{"formula": "hexagonal HfZr2WC4", "sg": "#186", "xc": "r²SCAN", "volumetric mass density [g cm⁻³]": 10.20, "signed distance to the hull of all other phases (positive above) [meV atom⁻¹]": 26, "energy of cohesion [eV atom⁻¹]": 7.81, "total density of states (TDOS) at E_F [per eV per atom]": 0.06}
{"formula": "cubic Pr3Ru4Ge13", "sg": "#223", "xc": "r²SCAN", "volumetric mass density [g cm⁻³]": 7.75, "signed distance to the hull of all other phases (positive above) [meV atom⁻¹]": 94, "total density of states (TDOS) at E_F [per eV per atom]": 0.41}
{"formula": "orthorhombic K2TiAs2", "sg": "#72", "xc": "r2SCAN+rVV10", "volumetric mass density [g cm⁻³]": 2.98, "signed distance to the hull of all other phases (positive above) [meV atom⁻¹]": -31, "energy of cohesion [eV atom⁻¹]": 3.38}
{"formula": "monoclinic Sr2SnGeS4", "sg": "#8", "xc": "r²SCAN", "volumetric mass density [g cm⁻³]": 3.82, "signed distance to the hull of all other phases (positive above) [meV atom⁻¹]": 47, "energy of cohesion [eV atom⁻¹]": 4.23}